formula & symmetry & theory & density [g/cm³] & energy above competing phases [meV/atom] & cohesive energy [eV/atom] & states at Fermi level [per eV per atom] \\
\hline
Sc$_3$GaO$_4$ & R$\bar{3}$, #148 & r2SCAN meta-GGA & 4.34 & 87 & 6.50 & 0.06 \\